DFT results

r²SCAN+rVV10 predicts that a (3 3 1)-oriented surface of Li$_5$IrPt$_4$In$_6$ (F$\bar{4}$3m, no. 216) has a surface formation energy of 1.06 J m-2.